First-principles data

Within rev-vdW-DF2, F-precovered Ru(0001) (11.8 F per nm²) with adsorbed CH<sub>3</sub> (1.02 nm² of surface per periodic cell) is found to have a minimum adsorbate–surface C–Ru distance of 2.21 Å and a d<sub>max</sub>(C-H) within the adsorbate of 1.13 Å.